2H-AlN, Ru on the Al site (Ru_Al), charge -1, spin 1, about C3v symmetry, nucleus: Al with 4 N at 1.86 to 1.93 Å, 3.21 Å from the atom with the most spin, mean of 3 alike | DD-PBE0 on HSE06 geometries (remark: the ground state is unsure; the isotropic part lacks core polarization) | ²⁷Al Fermi contact coupling A_iso: 4.87 MHz | ²⁷Al anisotropic hyperfine constant b (A∥ = a + 2b): 0.53 MHz